Q: What does r2SCAN with spin-orbit coupling give for AgGaTe2 (I-42d, No. 122)?
A: The r2SCAN VBM valley splitting is 0.000 meV.

Task: estimate the r2SCAN with spin-orbit coupling result for cubic CdTe.
Answer: r2SCAN VBM valley splitting 0.000 meV

Task: estimate the r2SCAN with spin-orbit coupling result for ZnTe (F-43m).
Answer: r2SCAN VBM valley splitting 0.000 meV

Q: What does r2SCAN with spin-orbit coupling give for chalcopyrite BeGeAs2?
A: The r2SCAN VBM valley splitting is 0.000 meV.